First-principles data

vdW-DF2 run on YSrO2I (I4mm, No. 107) finished: hole mass (harmonic mean over directions) = 2.932 m_e
DFT (r2SCAN) run on Li2TaNbO4 (P-3m1), 2 + 2 superlattice finished: hole mass (harmonic mean over directions) = 0.850 m_e